Within transition-state theory on ωB97M-V//r2SCAN+rVV10, tetraisopropoxohafnium adsorbed on a full inhibitor layer of acetic acid (bound by AcOH + OH* → C2H3O2* + H2O; 3.4 per nm²), less one molecule per cell, on amorphous SiO2 with 4.1 OH per nm² (1.45 nm² cell) (remark: not checked against measurements; one patch of a glass that a learned potential made; the slab has a lower form; with estimated vibrations) is found to have a molecular desorption activation energy from the local Arrhenius slope at 250 °C of 1.88 eV, a log10 of the first-order rate constant for molecular desorption in s⁻¹ at 150 °C of -0.7, a log10 of the first-order rate constant for molecular desorption in s⁻¹ at 250 °C of 3.6 and a log10 of the first-order rate constant for molecular desorption in s⁻¹ at 350 °C of 6.5.
HfI4 adsorbed on a full inhibitor layer of acetylacetone (enol) (bound by Hacac → C5H7O2* + ½ H2; 2.7 per nm²), less one molecule per cell, on pristine W(110) (A = 1.48 nm² per cell) was studied in transition-state theory on r2SCAN+rVV10 (remark: not checked against measurements; with estimated vibrations), where its molecular desorption activation energy from the local Arrhenius slope at 250 °C equals 3.65 eV, its log10 of the frequency factor for molecular desorption in s⁻¹ at 250 °C equals 18.8, its log10 of the first-order rate constant for molecular desorption in s⁻¹ at 150 °C equals -24.7, its log10 of the first-order rate constant for molecular desorption in s⁻¹ at 250 °C equals -16.4 and its log10 of the first-order rate constant for molecular desorption in s⁻¹ at 350 °C equals -10.7.